First-principles data

Compound; Space group; Theory; Remark; Formation energy per atom [eV atom⁻¹]
MgGeS2; P4/mmm; LAK; -; -0.82
KAgCl₃; C2/c; PET-OMat-S (machine-learned potential); doubtful: it relaxed to a cell whose proportions differ from the given one's by over 8%; -1.20
Hf₄GaSe₈; F-43m; SevenNet-0 (machine-learned potential); -; -1.18
LuGaAl₂O₆; P4/mmm; SevenNet-l3i5 (machine-learned potential); -; -2.35
Sc₂S₂Se; R-3m; DFT (LDA); -; -2.06
In₂SnP; P6₃/mmc; DFT-PBEsol; -; -0.01
Ni₄Sn₃Sb; C2/m; DFT-r2SCAN; -; -0.25
InAl₄N₂P₃; R3m; optPBE-vdW; -; -0.60